Computed values

| compound | case | theory | remark | result |
|---|---|---|---|---|
| atomic N adsorbed on Si-terminated CoSi2(111) precovered with 16.1 Si per nm² | supercell area of 1.12 nm² | rev-vdW-DF2 | the surface itself rearranges | shortest interfacial N–Si bond, adsorbate N to surface Si 1.87 Å |
| SiHN(C(CH3)(NCH3))(CH3) adsorbed on Ni/Si-terminated NiSi(111) | - | rev-vdW-DF2 | the surface itself rearranges | shortest interfacial N–Si bond, adsorbate N to surface Si 1.77 Å; shortest interfacial C–Si bond, adsorbate C to surface Si 2.02 Å; shortest interfacial Si–Ni bond, adsorbate Si to surface Ni 2.23 Å; shortest Si(adsorbate)–Si(surface) bond length 2.32 Å; length of the longest C-N bond within the adsorbed species 1.58 Å; carbon–carbon bond length in the adsorbate 1.52 Å |